| Formula | Space group | System | Functional | Remark | CBM depth below vacuum [eV] | experiment |
|---|---|---|---|---|---|---|
| Mg2ZnO3(11-20) surface | P-3m1 | 9.0 Å thick film | HSE | - | 2.66 | - |
| Ge4H | - | 2D sheet, F substituted for the outermost H atoms | HSE | - | 6.71 | - |
| CdAs2O6 | P-31m | (11-20) surface, 9.8 Å film | GGA-PBE | - | 6.14 | - |
| Pb2SSe(110) surface | P4/mmm | 6.0 Å thick film | HSE06@PBE | - | 2.72 | - |
| GaAl4P5(11-20) surface | R3m | 7.7 Å thick film | HSE03 | - | 4.20 | - |
| silicon(IV) selenide (SiSe2) | I-42d | (110) slab, 6.3 Å thick film | DFT-LDA | - | 4.53 | - |
| Ge2SiC(11-20) surface | P3m1 | 3.5 Å thick film | GGA-PBE | - | 4.47 | - |
| In3Al2GaSe6 | - | sheet | GGA-PBE | doubtful | 4.50 | - |
| Ge4Te3Se | - | sheet | LAK | - | 3.29 | - |
| NaSb(001) surface | P2_1/c | 5.6 Å thick film | GGA-PBEsol | - | 2.20 | - |
| WSSe | - | neutral antisite sulfur on the selenium sublattice (S_{Se}) in a sheet, 36-atom supercell | r²SCAN | doubtful | 3.55 | - |
| TiPBr | - | neutral missing bromine atom (v_{Br}) in a sheet, 36-atom supercell | HSE | doubtful: the step to a band edge, which was taken from another method's bands, may not hold here | 3.84 | - |
| TiZrSnS6 | - | 2D sheet | r²SCAN | - | 5.61 | - |
| r-boron nitride | - | 2D sheet, 1 ML | MS2 | - | 0.98 | BN (cubic, F-43m): electron affinity -0.3 eV |
| Sb4Se3Te3 | C2/m | (010) surface, 4.1 Å film | GGA-PBE | - | 3.49 | - |
| chalcopyrite silver aluminum disulfide(110) surface | - | 6.0 Å thick film | HSE | - | 4.03 | - |
| α-quartz GeO2 | P3221 | (0001) surface, 9.6 Å film | DFT-LDA | - | 5.23 | - |
| lead dibromide (PbBr2) | - | 2D sheet | r²SCAN | - | 4.10 | - |
| Ga3AlN4(11-20) surface | P3m1 | 7.9 Å thick film | AM05 | - | 3.61 | - |
| Bi2Sb2S3Te3 | - | 2D sheet | GGA-PBE | - | 4.78 | - |
| 4H-germanium(0001) surface | - | 6.6 Å thick hydrogen-passivated film | r2SCAN+D3(BJ) | - | 3.60 | - |
| SnGeO4(010) surface | P2_1/c | 7.0 Å thick film | GGA-PBE | - | 6.35 | - |
| Sb4Se5S | - | 2D sheet | GGA-PBEsol | - | 4.75 | - |
| Sb2SeTe2 | R3m | 2D sheet, 2L | rev-vdW-DF2 | doubtful | 4.38 | - |